{"compound": "Ag2BeSiTe4", "space_group": "I-4", "system": "temperature: 300", "method": "Boltzmann equation in the hybrid HSE06", "mean lattice thermal conductivity at 300 K by the Boltzmann equation in HSE06 [W/(m K)]": 1.87, "lattice thermal conductivity in its worst direction at 300 K by the Boltzmann equation in HSE06 [W/(m K)]": 1.69, "ratio of the best direction's lattice thermal conductivity to the worst's at 300 K by the Boltzmann equation in HSE06": 1.16, "mean width of the phonons, as a share of their frequency, at 300 K by the Boltzmann equation in HSE06 [%]": 2.55}
{"compound": "Ba2VCl6", "space_group": "P21/c", "method": "r2SCAN meta-GGA", "formation energy [eV per atom]": -2.54}